silicon (Si), defect pair of nitrogen at a substitutional site and an oxygen interstitial (N(Si)–O(i)), charge 0, spin 1/2, about C1 symmetry, nucleus: Si with 4 Si at 2.35 to 2.36 Å, 3.72 Å from the atom with the most spin by HSE → N↑ − N↓ in the atom's Voronoi cell 0.035 electrons, s contribution to the site's PAW-sphere spin magnetisation 0.004 electrons, N_p↑ − N_p↓ in the atom's PAW sphere 0.011 electrons, atomic d spin population ρ_d (PAW sphere) 0.002 electrons